- Na2Ta2Se3S (P3m1, trigonal): PBEsol directionally averaged hole effective mass (harmonic mean) 0.698 m_0, G_Hill 46.88 GPa, E_VRH 116.1 GPa, elastic modulus C11 155.6 GPa, elastic modulus C12 41.90 GPa
- HfPt2S2Se4 (P3m1, trigonal): HSE06+D3 volume 21.9 Å³ per atom
- YIn3N4 (Pm-3m, cubic): LDA bulk modulus K 183 GPa
- MgLa3Fe (Pm-3m): PBEsol volume 29.1 Å³ per atom
- C11H8BrN3O (P-1, triclinic), P = 2 GPa: rVV10 (remark: doubtful) average electron effective mass 2.55 m_0
- ZrNiZnSi2 (I-4m2, tetragonal): HSE06 volume 14.3 Å³ per atom
- Cu2MnGaSe4 (I-42m): PBEsol volume 21.3 Å³ per atom
- Nb5Ta (P-62m, hexagonal): r2SCAN D(E) averaged from about 0.2 eV below to about 0.2 eV above EF 1.292 states/eV per atom
- LiNbRuSi (F-43m, cubic): r2SCAN bulk modulus K 190 GPa
- MgAg2HfSe4 (I-4, tetragonal): BEEF-vdW directionally averaged hole effective mass (harmonic mean) 1.222 m_0, G_Hill 10.22 GPa, E_VRH 28.30 GPa, elastic modulus C11 50.37 GPa, elastic modulus C12 34.66 GPa
- AgAuNiSb (P3m1): HSE06 formation energy per atom 0.19 eV/atom
- NbAl6 (C2/m, monoclinic), +0.8% uniaxial deformation along [001]: PBEsol D(E) averaged from about 0.2 eV below to about 0.2 eV above EF 0.482 states/eV per atom, strain energy 0.524 meV per atom, uniaxial stress (+ tensile, − compressive) 1.364 GPa